[GGA-PBEsol] NaHfZrTe3 (R3m): ρ(300 K) = 80.3 micro-ohm cm
[HSE] Li3ZnSbO5 (Cm): theoretical band gap = 4.09 eV